Simulation summary

## beta-WB (No. 63), J ⟂ [001] within the (110) surface plane, single crystal, Fuchs-Sondheimer-type diffuse surfaces with p = 0
r²SCAN + a Boltzmann size-effect model results
remark: not checked against measurements; its bulk resistivity comes from a calculation that missed its lab check
electrical resistivity at T = 295 K for a square cross-section interconnect line with 5 nm width: 29.8 μΩ-cm
electrical resistivity at T = 295 K for a square cross-section interconnect line with 10 nm width: 21.1 μΩ-cm
electrical resistivity at T = 295 K for a square cross-section interconnect line with 20 nm width: 16.8 μΩ-cm

## RhBe (Pm-3m), (110) top surface, current along [001], single crystal with fully diffuse surfaces
r²SCAN + a Boltzmann size-effect model results
remark: not checked against measurements; its bulk resistivity comes from a calculation that missed its lab check
electrical resistivity at T = 295 K for a square cross-section interconnect line with 5 nm width: 15.8 μΩ-cm
electrical resistivity at T = 295 K for a square cross-section interconnect line with 10 nm width: 10.9 μΩ-cm
electrical resistivity at T = 295 K for a square cross-section interconnect line with 20 nm width: 8.34 μΩ-cm

## RhTe (P63/mmc), (0001) top surface, current along [11-20], single crystal with fully diffuse surfaces
r²SCAN + a Boltzmann size-effect model results
remark: not checked against measurements; its bulk resistivity comes from a calculation that missed its lab check
electrical resistivity at T = 295 K for a square cross-section interconnect line with 5 nm width: 57.2 μΩ-cm
electrical resistivity at T = 295 K for a square cross-section interconnect line with 10 nm width: 41.7 μΩ-cm
electrical resistivity at T = 295 K for a square cross-section interconnect line with 20 nm width: 34.4 μΩ-cm

## Mg-Cu compound Mg2Cu (No. 70), averaged over crystal orientations, single-crystalline, specularity p = 0, a shortest and c longest axis
r²SCAN + a Boltzmann size-effect model results
remark: not checked against measurements; its bulk resistivity comes from a calculation that missed its lab check
electrical resistivity at T = 295 K for a square cross-section interconnect line with 5 nm width: 34.7 μΩ-cm
electrical resistivity at T = 295 K for a square cross-section interconnect line with 10 nm width: 20.7 μΩ-cm
electrical resistivity at T = 295 K for a square cross-section interconnect line with 20 nm width: 13.5 μΩ-cm
electrical resistivity at T = 295 K for a square cross-section interconnect line with 50 nm width: 9.12 μΩ-cm

## Mg2Ni3Si Laves phase, single-crystalline, specularity parameter p = 0, average over crystal orientations
PBEsol + a Boltzmann size-effect model results
remark: not checked against measurements; its bulk resistivity comes from a calculation that missed its lab check
electrical resistivity at T = 295 K for a square cross-section interconnect line with 5 nm width: 69.7 μΩ-cm
electrical resistivity at T = 295 K for a square cross-section interconnect line with 10 nm width: 44.2 μΩ-cm
electrical resistivity at T = 295 K for a square cross-section interconnect line with 20 nm width: 31.1 μΩ-cm
electrical resistivity at T = 295 K for a square cross-section interconnect line with 50 nm width: 23.2 μΩ-cm

## half-Heusler MgAuSn (F-43m), averaged over orientations, single crystal with fully diffuse surfaces
r²SCAN + SOC + a Boltzmann size-effect model results
remark: not checked against measurements; its bulk resistivity comes from a calculation that missed its lab check
electrical resistivity at T = 295 K for a square cross-section interconnect line with 5 nm width: 33.2 μΩ-cm
electrical resistivity at T = 295 K for a square cross-section interconnect line with 10 nm width: 20.8 μΩ-cm
electrical resistivity at T = 295 K for a square cross-section interconnect line with 20 nm width: 14.5 μΩ-cm
electrical resistivity at T = 295 K for a square cross-section interconnect line with 50 nm width: 10.7 μΩ-cm

## Al-W compound Al5W (No. 182), (11-20)-oriented single crystal, current direction [1-100], completely diffuse boundary scattering at the surfaces
r²SCAN + a Boltzmann size-effect model results
remark: not checked against measurements; its bulk resistivity comes from a calculation that missed its lab check
electrical resistivity at T = 295 K for a square cross-section interconnect line with 5 nm width: 58.4 μΩ-cm
electrical resistivity at T = 295 K for a square cross-section interconnect line with 10 nm width: 33.9 μΩ-cm
electrical resistivity at T = 295 K for a square cross-section interconnect line with 20 nm width: 21.5 μΩ-cm

## Ta-Be compound Ta3Be2 (No. 127), single-crystalline, specularity parameter p = 0, average over crystal orientations
r²SCAN + SOC + a Boltzmann size-effect model results
remark: not checked against measurements; its bulk resistivity comes from a calculation that missed its lab check; the phonons aren't converged
electrical resistivity at T = 295 K for a square cross-section interconnect line with 5 nm width: 57.0 μΩ-cm
electrical resistivity at T = 295 K for a square cross-section interconnect line with 10 nm width: 46.5 μΩ-cm
electrical resistivity at T = 295 K for a square cross-section interconnect line with 20 nm width: 41.5 μΩ-cm
electrical resistivity at T = 295 K for a square cross-section interconnect line with 50 nm width: 38.8 μΩ-cm